With r2SCAN+rVV10, we obtain for BeCdSe2 (Cc) a shear modulus of elasticity of 29 GPa and a Young modulus of 76 GPa.